Calculated properties

| Formula | Symmetry | System | Method | Result |
|---|---|---|---|---|
| orthorhombic silicon monoselenide | Cmc2₁ | - | rev-vdW-DF2 | calculated density 3.66 g/cm3; ΔE vs. competing phases 37 meV atom⁻¹ |
| La8Ge5Bi | I-4 | interstitial F | GGA-PBEsol | binding energy for single-F insertion 4.37 eV; ΔV_rel(F_i) 11.8 Å3; net spin moment change of the simulation cell after inserting one fluorine atom 0.00 Bohr magnetons |